Calculated properties

* the reaction HCOOH* → HCO* + OH* on Mo(321): optB88-vdW//rev-vdW-DF2 (remark: the same calculation in rev-vdW-DF2 missed its lab check) activation barrier from the adsorbed reactant 0.22 eV, energy of the transition state relative to the gas-phase reactant -1.54 eV
* elementary step cyclo[C(CH(CH₃)₂)CH₂CH₂C(CH₃)CHCH]* -> cyclo[C(CH(CH₃)₂)CHCH₂C(CH₃)CHCH]* + H* on the Ru(101̄5) surface: r2SCAN+rVV10//rev-vdW-DF2 (remark: the same calculation in rev-vdW-DF2 missed its lab check) activation barrier from the adsorbed reactant 0.17 eV, energy of the transition state relative to the gas-phase reactant -3.63 eV